Simulation summary

| formula | symmetry | case | method | remark | migration barrier for diffusion along [001] (without zero-point energy) [eV] | migration barrier for diffusion along [001] (with zero-point energy from r2SCAN) [eV] |
|---|---|---|---|---|---|---|
| Ta4N5 | I4/m, tetragonal | interstitial F (F_i) diffusion, via a kick-out step in which F replaces a lattice N atom | r²SCAN+rVV10 on rescaled r²SCAN geometries | not checked against measurements; one hop wasn't confirmed by a DFT saddle, so a barrier may be higher | 3.10 | 3.10 |